crystal	symmetry	system	functional	remark	result
amorphous Ga-Zn oxide (Ga:Zn = 1:1)	-	O atom (bonded to 2 Ga and 2 Zn; 2.79 Å from the defect) at an O vacancy holding two H (charge 0; as two H on metals; the missing O was bonded to 2 Ga and 1 Zn; nearest metals Ga at 1.8 Å, Ga at 2.1 Å, Zn at 2.1 Å, Ga at 3.5 Å and Zn at 3.7 Å)	r2SCAN	not checked against measurements; a learned potential made the glass; with the core hole its sign may differ	initial-state O 1s binding-energy shift (relative to its element's mean in the defect-free film) 0.51 eV; initial-state O 1s binding-energy shift (relative to the same atom without the defect) -0.04 eV
GaAlSb2	P-4m2	Ru on Al's site, an ordered alloy	DD-RSH-CAM	-	highest stable charge 1 e
normal spinel magnesium aluminate	-	interstitial zinc atom	r2SCAN with HSE06 band edges	a lower state may be missing; the host's gap may be too narrow	transition level above valence band (+2/0) 6.09 eV; transition level below conduction band (+2/0) 1.09 eV
gaseous CaC15H39N3OSi2, the monomer of Ca2(C9H21N2O)2(hmds)2 (C9H21N2O has SMILES CCC([O-])(CN(C)C)CN(C)C)	-	from the crystal with space group Pbca, 4 formula units per primitive cell, hypothetical packing copied from the Sr analogue	rev-vdW-DF2	-	dipole moment 6.40 D
gas-phase ion-pair formation e⁻ + SiF2(SMe) → SiF2⁻ + SMe⁺ (rearranged) + e⁻	-	-	B2GP-PLYP-D3(BJ)//ωB97X-D3(BJ)	not checked against measurements	thermochemical threshold energy at 0 K 9.29 eV
N(CH3)2* on Al/Rh-terminated RhAl(110) precovered with 5.9 P*/nm²	-	1.01 nm² of surface per periodic cell	RPBE//rev-vdW-DF2	the same calculation in rev-vdW-DF2 missed its lab check on clean surfaces; the surface itself rearranges	formation energy (against CH4(g), NH3(g) and H2(g)) 2.45 eV; change in adsorption energy from the clean surface (positive if weaker) -0.11 eV
Ta(CH3O)5(NH)(ads) → Ta(CH3O)4(NH)(ads) + CH3O(ads) on ε-TaN(10-11) (N termination)	-	-	rev-vdW-DF2	this method missed its lab check	activation barrier from the adsorbed reactant 0.10 eV
amorphous In-Zn-O with In:Zn = 1:3	-	Zn atom (neighbours O at 1.97, 2.00 and 2.09 Å; H at 1.67 Å; nearest metal Zn at 2.88 Å; 1.67 Å from the defect) at an O vacancy with one H 2.2 Å away (charge -1; as H on metal; the missing O was bonded to 1 In and 3 Zn; the metals nearest to the vacant site are Zn at 1.6 Å, In at 1.9 Å, Zn at 2.1 Å, Zn at 2.2 Å and Zn at 3.2 Å)	LAK on r2SCAN geometries	such values missed their lab check; a learned potential made the glass; the structure isn't a minimum in HSE06; it may ionize in a larger cell; metals trap two of the electrons, and in HSE06 such forms are almost never as stable as charge +1	quadrupole coupling C_Q of ⁶⁷Zn 22.4 MHz; field-gradient asymmetry η 0.73
O2 on (211)-oriented iridium with a preadsorbed MeCp density of 1.6 × 10¹⁴ cm⁻²	-	1.82 nm² of surface per periodic cell	rev-vdW-DF2	an adsorbed state may be short-lived	shortest bond from adsorbate O to surface Ir 1.92 Å; O-O bond length within the adsorbate 1.49 Å
freestanding hexagonal BN monolayer with one B atom replaced by Si and one H atom adsorbed next to it	-	-	HSE06	depends on the cell's size; a lower bound, as the guest's own compounds aren't counted; not checked against measurements	formation energy when neutral (B-rich, with Si from diamond-structure Si and H from H2 gas) 1.29 eV; formation energy when neutral (N-rich, with Si from diamond-structure Si and H from H2 gas) -1.38 eV
amorphous In-Ga-Zn oxide (In:Ga:Zn = 1:2:1)	-	O atom (bonded to 2 Ga; to 2 Ga and 1 Zn without the defect; 2.73 Å from the defect) at an O vacancy (charge +2; the missing O was bonded to 1 In, 1 Ga and 1 Zn; nearest metals In at 2.1 Å, Zn at 2.3 Å, Ga at 2.6 Å, Ga at 3.7 Å and Ga at 3.9 Å)	r2SCAN	such values missed their lab check; a learned potential made the glass	quadrupole coupling C_Q of ¹⁷O -6.75 MHz; field-gradient asymmetry η 0.20
amorphous In-Zn-O with In:Zn = 1:5	-	O atom (neighbours Zn at 1.96 Å (which has 4 O), Zn at 2.01 Å (4 O), Zn at 2.06 Å (4 O), Zn at 2.08 Å (5 O)), quenched structure 3, no defects, broadening of 1 eV, energy axis shifted so the ZnO peak matches experiment	LAK with a full core hole on r2SCAN geometries	such values missed their lab check; a learned potential made the glass	onset of the O K-edge absorption (where the cross-section reaches 0.25 Mb) 531.65 eV; centroid of the O K-edge absorption (over 528 to 548 eV) 538.29 eV; peak energy of the O K-edge absorption (1st of 3 peaks) 533.6 eV; peak energy of the O K-edge absorption (2nd of 3 peaks) 536.2 eV; peak energy of the O K-edge absorption (3rd of 3 peaks) 541.9 eV